Compound; Case; Theory; Remark; Change in formation energy at +1% strain under uniaxial stress along [100] in the most favourable orientation (charge +1, Fermi level at the valence band top) [meV]
rhombohedral perovskite lanthanum aluminate; Ca at the La position next to a H interstitial defect, charge-state-specific ground-state geometry; HSE06; "rough, as the host's stress is far from linear; the supercell may bias an open shell's anisotropy; it may have changed its form; not checked against measurements"; 14